Computed values

When neutral Cu at an interstitial site (Cu_i) in Y3Sc5N8 (C2/m) (32-atom cell, chemical potentials of the pure elements) is calculated with r2SCAN (remark: doubtful), the E_f is 4.64 eV.
When the neutral Ga vacancy (V_Ga) (site 3 of 3) in Y4Ga3Al (Pmm2) (32-atom cell, chemical potentials of the pure elements) is calculated with PET-OMat-S (machine-learned potential), the E_f is 2.21 eV.
When a neutral Mn vacancy in NaMnSi2O6 (C2/c) (40-atom cell, from the pure elements) is calculated with r2SCAN, the E_f is 7.03 eV.
When the neutral La vacancy (V_La) in CsLaTe2 (R-3m) (28-atom cell, chemical potentials of the pure elements) is calculated with AM05 (remark: doubtful: it includes the strain energy of another functional's geometry), the E_f is 7.36 eV.
When a neutral Cu-on-Ga antisite in CuGaSnSe4 (I-4) (35-atom cell, from the pure elements) is calculated with PET-OMAD-S (machine-learned potential), the E_f is 1.63 eV.
We ran HSE06 on the neutral Rh vacancy (V_Rh) (site 2 of 3) in Ca2Rh4InSb3 (P-4m2) (30-atom cell, chemical potentials of the pure elements) (remark: doubtful: it includes the strain energy of another functional's geometry) and found that its E_f is 1.54 eV.
We ran rSCAN on neutral antisite Si on the Fe sublattice (Si_Fe) in MnFeSi2 (P4/mmm) (32-atom cell, chemical potentials of the pure elements) (remark: doubtful: it includes the strain energy of another functional's geometry) and found that its E_f is 2.26 eV.
We ran r2SCAN on a neutral native Al interstitial (Al_i) in InAl3N4 (Amm2) (32-atom cell, chemical potentials of the pure elements) and found that its E_f is 6.23 eV.
We ran PBEsol on the neutral Au vacancy (V_Au) (10-fold site) in Au4In2Sb (P2_1/m) (28-atom cell, chemical potentials of the pure elements) and found that its E_f is 0.61 eV.
We ran PBEsol on a neutral Ti vacancy in Ti3N (R-3c) (32-atom cell, Ti-rich) and found that its E_f is 3.75 eV.
We ran PET-OMat-S (machine-learned potential) on the neutral Ag vacancy (V_Ag) in AgSb3 (R-3m) (52-atom cell, Sb-rich growth conditions) and found that its E_f is 0.61 eV.
We ran PBEsol on the neutral Si vacancy (Vac_Si) (next to 4 Si, 2 Ta and 2 V) in TiTa2VSi8 (C2) (36-atom cell, chemical potentials of the pure elements) and found that its E_f is 0.15 eV.
We ran PBEsol on the neutral Ag vacancy (V_Ag) (site 5 of 6) in Ag9In4 (P-43m) (52-atom cell, Ag-rich growth conditions) (remark: doubtful) and found that its E_f is 0.53 eV.
When the neutral Li vacancy (V_Li) in Na2LiIrCl6 (R3) (40-atom cell, chemical potentials of the pure elements) is calculated with HSE06 (remark: doubtful: it includes the strain energy of another functional's geometry), the E_f is 4.26 eV.
When neutral antisite Te on the S sublattice (Te_S) (site 4 of 4) in WSTe (Cm) (24-atom cell, chemical potentials of the pure elements) is calculated with rev-vdW-DF2 (remark: doubtful: it includes the strain energy of another functional's geometry), the E_f is 1.27 eV.
When neutral antisite Nb on the vanadium sublattice (Nb_V) in HfNb2VN4 (P3m1) (32-atom cell, chemical potentials of the pure elements) is calculated with MS-PBEl (remark: doubtful: it includes the strain energy of another functional's geometry), the E_f is -0.54 eV.
We ran r2SCAN on neutral antisite Hf on the Zr sublattice (Hf_Zr) in HfZr2V2N5 (R-3m) (40-atom cell, chemical potentials of the pure elements) (remark: doubtful: the cells may be in different spin or electronic states, so their differences needn't come from the stated change) and found that its E_f is -1.88 eV.
We ran r²SCAN+D3(BJ) on a neutral O interstitial in RbTaSBr4 (C2) (28-atom cell, from the pure elements) and found that its E_f is -1.09 eV.
We ran PBEsol on the neutral Br vacancy (V_Br) (site 1 of 2) in CaIn2PbBr6 (R3) (30-atom cell, chemical potentials of the pure elements) and found that its E_f is 3.10 eV.
We ran LDA on the neutral Ni vacancy (V_Ni) (10-fold site) in Ni7GaP2 (I4/mmm) (50-atom cell, chemical potentials of the pure elements) (remark: doubtful: it includes the strain energy of another functional's geometry) and found that its E_f is 1.24 eV.
When the neutral W vacancy (Vac_W) (next to 5 V and 9 W) in V3W5 (P4/mmm) (32-atom cell, V-rich growth conditions) is calculated with r2SCAN, the E_f is 4.05 eV.
We ran PET-OMAD-S (machine-learned potential) on the neutral Zn vacancy (V_Zn) (14-fold site) in Ru4Zn2SnGe (P4/mmm) (32-atom cell, chemical potentials of the pure elements) and found that its E_f is 2.09 eV.
When the neutral La vacancy (V_La) in La3AlO (Pm-3m) (40-atom cell, chemical potentials of the pure elements) is calculated with MACE-MPA-0 (machine-learned potential), the E_f is 1.21 eV.
We ran HSE06 on the neutral Ti vacancy (V_Ti) (next to 3 C and 2 N) in Ti8C3N4 (C2/m) (30-atom cell, chemical potentials of the pure elements) (remark: doubtful: it includes the strain energy of another functional's geometry) and found that its E_f is 5.63 eV.